DFT results

formula & space group & case & experiment & method & remark & result \\
\hline
Hf₃RuCu₂ & P4/mmm, #123 & (110)-oriented surface, 9.1 Å film & - & r²SCAN & - & density of states within about 0.2 eV of the Fermi energy 0.731 states/eV per atom \\
NiSb₂ & Pa3̄, #205 & (001)-oriented surface, 12.4 Å film & - & HSE06 & - & density of states within about 0.2 eV of the Fermi energy 0.263 states/eV per atom \\
CaNiGa₄ & Pmma, #51 & (001)-oriented surface, 6.8 Å film & - & BEEF-vdW & doubtful & density of states within about 0.2 eV of the Fermi energy 0.641 states/eV per atom \\
UIr₂Si₂ & P4/nmm, #129 & - & ordered moment = 0.1 μB (CaBe2Ge2 type, for U, neutron diffraction) & HSE06 & not the ground state & density of states within about 0.2 eV of the Fermi energy 0.325 states/eV per atom; spin polarisation in the vicinity of the Fermi level -18.57 %; largest single-site spin moment (m_max) 2.041 Bohr magnetons \\
Ta4Mo & - & (001) film, about 8 Å thick ({100} on the underlying cubic axes) & - & LDA (VWN) & - & density of states within about 0.2 eV of the Fermi energy 0.967 states/eV per atom \\
ZrTe & - & (110) film, about 10 Å thick & - & r²SCAN & - & density of states within about 0.2 eV of the Fermi energy 0.682 states/eV per atom \\
Ca₂MgPd₂ & Immm, #71 & (100)-oriented surface, 4.3 Å film & - & mBEEF & - & density of states within about 0.2 eV of the Fermi energy 0.430 states/eV per atom \\
La4ZnAl2 & R-3m & (10-11) surface, 13.4 Å film & - & rev-vdW-DF2 & - & density of states within about 0.2 eV of the Fermi energy 1.080 states/eV per atom \\
LaGaSe₂ & Cmcm, #63 & (001)-oriented surface, 8.4 Å film & - & GGA-PBEsol & - & density of states within about 0.2 eV of the Fermi energy 0.432 states/eV per atom \\
SrScP & - & (100)-cut slab, about 10 Å thick (on the ordered crystal's own axes) & - & vdW-DF3-opt1 & - & density of states within about 0.2 eV of the Fermi energy 0.861 states/eV per atom \\
SrRhZnIn & R3m, #160 & (112̄0)-oriented surface, 8.8 Å film & - & HSEsol & - & density of states within about 0.2 eV of the Fermi energy 0.552 states/eV per atom \\
Ti₃Ru₂Pt & P4/mmm, #123 & (101)-oriented surface, 11.7 Å film & - & r²SCAN+rVV10+SOC & - & density of states within about 0.2 eV of the Fermi energy 0.740 states/eV per atom \\